Crystal	Space group	Case	Method	Remark	Result
orthorhombic Al1 As3 Ga2	Imm2, orthorhombic	(010) surface, 18.1 Å thick film	HSE06@PBE	-	ionization energy 5.45 eV
KLaTi2O6	P4/mmm	neutral K vacancy, 40-atom cell, from the pure elements	PBEsol	doubtful: it includes the strain energy of another functional's geometry	formation energy 4.07 eV
monoclinic Nb4 Ru5 Ta1	C2/m, monoclinic	(100) surface, 19.9 Å thick film	PBEsol	-	work function 4.05 eV
rhombohedral Ga1 In1 Se2	R3m, rhombohedral	2D form, layer count 4	PBEsol+D3(BJ)	-	cleavage energy 0.52 J/m²
tetragonal Ge1 N8 Si5	I-4, tetragonal	Sb substitutional on Si (site 2 of 2), 1/10 substitution	PBE	-	substitution energy 5.97 eV
layered alpha-LiAlO2	-	Na substitutional on Li, 1/16 substitution	HSE06@PBE	-	theoretical widest gap near the Fermi level 8.574 eV; theoretical gap between filled and empty levels 8.574 eV
hexagonal Rh3 W1	P63/mmc, hexagonal	(0001) surface, 6.5 Å thick film	LDA	doubtful: it includes the strain energy of another functional's geometry	surface energy 3.00 J/m²
monoclinic As5 In6 Sb1	Pm, monoclinic	neutral interstitial Sb, 24-site supercell	r²SCAN	-	largest shift of a host atom 1.216 Å
triclinic Al1 Ga4 In1 P6	P1, triclinic	neutral interstitial In, 24-atom cell, chemical potentials of the pure elements	PBE	doubtful: it includes the strain energy of another functional's geometry	formation energy 3.86 eV
monoclinic Ge2 Nb1 Si2 Ti1	C2, monoclinic	-	PBEsol	-	volume 14.9 Å³ per atom
monoclinic Bi1 Sb3 Se4 Te2	Pm, monoclinic	2D form, layer count 2	PBE+D3(BJ)	-	electron affinity 4.66 eV
calcite-type InBO3	R-3c	Hg substituting for B, 1 in 8	PW91	-	net spin moment of the cell 1 μB; largest spin moment on one atom 0.185 μB
hexagonal Ge2 Ta1	P6222, hexagonal	(0001) surface, 11.2 Å thick film	PBEsol	-	work function 4.39 eV
trigonal Al2 In1 N4 Sc1	P3m1, trigonal	neutral missing Sc atom, 32-atom cell, chemical potentials of the pure elements	PBEsol	doubtful: it includes the strain energy of another functional's geometry	formation energy 9.90 eV
GaAlNAs	R3m	(11-20) surface, 7.1 Å film	LDA	doubtful: it includes the strain energy of another functional's geometry	surface energy 0.44 J/m²
monoclinic Mo1 Nb1 Re1 S6	Cm, monoclinic	2D form, layer count 3	r2SCAN+D3(BJ)-ATM	doubtful	ionization energy 5.39 eV